DFT results

According to DFT-r2SCAN, Nb4CN2 in C2/m has a net magnetic moment μ of 0.00 Bohr magnetons per atom.
According to r2SCAN+rVV10, BeSiN2 in P-42c has a formation energy from the elements of -1.45 eV/atom.
At the DFT-r2SCAN level, RaBeSiS4 in I222 shows a TDDFT reflectance at 58.4 nm of 13.4 %, a TDDFT reflectance at 30.4 nm of 0.24 %, a TDDFT absorption depth at 58.4 nm of 12.0 nm, a TDDFT absorption depth at 30.4 nm of 204.0 nm and an attenuation length at λ = 30.4 nm normalized to its value at λ = 58.4 nm of 17.0.
At the DFT-PBEsol level, the (111) surface of VRu3 in Pm-3m shows a work function of 4.89 eV.
According to DFT-r2SCAN, the (001) face of barium orthogermanate in P2_1/c has a surface formation energy of 0.67 J/m2.
According to r2SCAN+rVV10, the (120) face of ordered Hg0.25Zn0.75Se in Pmn2_1 has a surface formation energy of 0.42 J/m2.
At the DFT-r2SCAN level, CsPtIrTe3 in C2/m shows a theoretical band gap of 0.00 eV.
According to DFT-r2SCAN, the (100) surface of L-SbOF in Pnma has a VBM depth below vacuum of 5.81 eV.
At the r2SCAN+rVV10 level, Tl2InGaTe4 in P4/nbm shows a net magnetic moment μ of 0.00 Bohr magnetons per atom.
According to DFT-HSE06, Sr2AgInAsPH2 in Pmna has a theoretical min. direct gap of 1.75 eV.
According to DFT-r2SCAN, Li5Ni4AlTi2O12 in C2 has a formation energy from the elements of -2.29 eV/atom.
At the HSE06+D3 level, sulfuryl chloride in Fdd2 shows a formation energy from the elements of -0.81 eV/atom.
At the DFT-r2SCAN level, SrAgHfTaO6 in P2_1 shows a formation energy from the elements of -2.98 eV/atom.
At the a fit to the RPA's screening (on r2SCAN's bands) level, AgCdBS3 in Cc shows an inverse screening length of 1.30 Å⁻¹.
At the DFT-HSE06 level, SrBeSbF in P4/nmm shows a theoretical min. direct gap of 1.17 eV.
At the DFT-r2SCAN level, fluorite-type PtSn2 shows a formation energy from the elements of -0.45 eV/atom.
According to r2SCAN+rVV10, chalcopyrite zinc germanium nitride (temperature: 300) has a lattice thermal conductivity along the c axis at 300 K (BTE, r2SCAN) of 73.48 W/m-K.
According to DFT-r2SCAN, the (0001) face of Tl2BiInSe4 in R-3m (remark: may be polar) has a surface formation energy of 0.43 J/m2.
At the r2SCAN+U level, Gd2CuMnO6 in P2_1/m shows a net magnetic moment μ of 0.00 Bohr magnetons per atom.
At the DFT-r2SCAN level, nickelphosphide (trinickel phosphide) shows a shear modulus of elasticity of 63 GPa and a modulus of elasticity of 173 GPa.
At the DFT-r2SCAN level, the (10-13) face of NaGaSnN2 in P6_3mc (remark: may be polar) shows a surface formation energy of 1.17 J/m2.
At the strained cells' stresses (r2SCAN) level, SnGeTe2 in R3m shows an input longitudinal modulus for the AMSET calculation of 58 GPa.
At the DFT-r2SCAN level, the (120) face of Pt2HgSb in Pbcm shows a surface formation energy of 0.83 J/m2.
At the DFT-r2SCAN level, ThVN3 in R3c shows a formation energy from the elements of -1.49 eV/atom.